crystal	space group	system	theory	result
ordered ZnS0.5Se0.5	P-4m2, No. 115	+1% biaxial strain in the (001) plane	Stillinger-Weber (force field)	mean atomic volume 21.7 Å^3/atom
Al2PSb	R3m	-	GGA-PBEsol	lowest zone-center optical phonon frequency (negative if imaginary) 69.46 cm^-1
ordered Hf0.5Zr0.5C	R-3m, No. 166	-	PW91	theoretical bandgap energy 0.00 eV
ZnPb2SnO5	P3m1	-1.6% biaxial strain in the (0001) plane	rev-vdW-DF2	lattice strain perpendicular to the (0001) planes 1.786 %
HfSiC2	P63mc, No. 186	-	r²SCAN	average electron effective mass 0.53 mₑ
AuIn3	Pm-3n, No. 223	-	r²SCAN	theoretical bandgap energy 0.00 eV
CoPt2PdSi4	Pm	-	PET-OMat-S (machine-learned potential)	mean atomic volume 14.3 Å^3/atom
TiNb2N3	Immm	-2% uniaxial strain along [001]	GGA-PBE	mean atomic volume 10.3 Å^3/atom
PZO (PbZrO3)	P4mm, No. 99	-2.25% biaxial strain in the (001) plane	HSE06@PBE	theoretical bandgap energy 3.19 eV
GeSb2SeTe3	Imm2, No. 44	-	GGA-PBEsol	unit-cell edge length a 5.900 Å; unit-cell edge length b 5.964 Å; unit cell dimension c 11.95 Å; mass density 6.145 g/cm3; mean NN distance 2.784 Å
Zr2TiSe6	P-3m1, No. 164	-	r²SCAN	DOS within ~0.2 eV of EF 0.369 states/eV per atom
LaCuSTe	P21/c, No. 14	-	PBE+D3	average electron effective mass 0.27 mₑ
TiHf2S4Se2	-	two-dimensional (2D) nanosheet	GGA-PBE	E_vac − E_VBM 5.77 eV
HfNb3Si4	Pmmn, No. 59	-	optB88-vdW	theoretical bandgap energy 0.00 eV
Ba4PbHf5O15	P4/mmm, No. 123	-	r²SCAN	ΔHf -3.57 eV/atom
ordered Hg0.6Zn0.2Cd0.2Se0.2Te0.8	Cm, No. 8	+2.4% biaxial strain in the (010) plane	r²SCAN	mean atomic volume 33.6 Å^3/atom